According to HSE06, Ti₃MoPb₂ (space group Cmmm) has an elastic Debye temperature θD of 275.4 K.
At the PET-OMAD-S (machine-learned potential) level, Sc₄In₂GaN₇ (space group I4mm) (remark: without LO-TO splitting) shows a maximum zone-center phonon frequency (no LO-TO splitting) of 691 cm^-1.
According to PET-OMat-S (machine-learned potential), Li2CdSiTe4 (space group I-42m) (-1.5% uniaxial strain along [001]) has a volume per atom of 31 Å³/atom.
According to PBEsol, SrMgAl₄ (space group F4̄3m) (remark: without LO-TO splitting) has a maximum zone-center phonon frequency (no LO-TO splitting) of 343 cm^-1.
At the r2SCAN+rVV10 level, C₁₂H₈AgN₅O₃ (space group C2) (at a pressure of 3 GPa) shows a computed energy band gap of 1.6 eV.
According to PBEsol, Cu₂CoHfSe₄ (space group I4̄2m) has a formation energy from the elements of -0.4 eV/atom.
At the PET-MAD-S 1.6 (machine-learned potential) level, Nb₅Ga₆ (space group Cmmm) shows a polycrystalline shear modulus in the Voigt-Reuss-Hill approximation of 70.89 GPa, a Young's modulus E in the Hill approximation of 183.2 GPa, a Poisson's ratio (Hill) of 0.292, an isotropic aggregate VP of 5.463 km s⁻¹, a transverse sound velocity vt of the polycrystalline aggregate of 2.962 km s⁻¹ and an elastic Debye temperature θD of 386.6 K.
According to r2SCAN, YZnIn (space group P63/mmc) has a density of states N(E) averaged over approximately EF ± 0.2 eV of 0.499 states/eV per atom and a relative energy vs. the C2/m polymorph of -17.21 meV/atom.
At the PET-OMat-S (machine-learned potential) level, Cu₂ZnVS₄ (space group I4̄) shows a volume per atom of 19 Å³/atom.
At the r2SCAN level, Mn₂IrNi₃Ga₂ (space group P4̄m2) shows a volume per atom of 13 Å³/atom.
According to PBEsol, Ta₂SnSe₄ (space group Imm2) (ε_biax = +1.2% in the (100) plane) has a density of states N(E) averaged over approximately EF ± 0.2 eV of 0.362 states/eV per atom, an energy relative to the unstrained structure of 2.240 meV/atom and a mean in-plane normal stress in the tension-positive convention of 1.304 GPa.
According to HISS, ZrNbZn6 (space group Cmmm) (Cmmm order) has a density of states N(E) averaged over approximately EF ± 0.4 eV of 0.371 states/eV per atom.
According to vdW-DF-C09, Cs₂IrCl₄IBr (space group I4mm) has a net magnetization of 0.1 μ_B/atom.
Experiment gives Sb2Se2Te (tetradymite type, R-3m) at ambient pressure a = 4.105 Å. At the HSE06+D3 level, Sb₂Se₂Te (space group R3̄m) (at a pressure of 0.5 GPa) shows a lattice parameter a of 4.081 Å, a c-axis lattice parameter of 29.33 Å, a density of 6.231 g/cm³, a mean nearest-neighbor separation of 2.852 Å, a shortest Te nearest-neighbour distance of 3.120 Å and a longest Te–neighbour distance in the first coordination sphere of 3.120 Å.
According to PBEsol, AgInZnGeTe4 (space group I-4) has a computed energy band gap of 0.4 eV.
According to HSE06+D3(BJ), TiS2O6 (space group P-3m1) (on the lattice of ZrS2O6) has a computed energy band gap of 2.8 eV.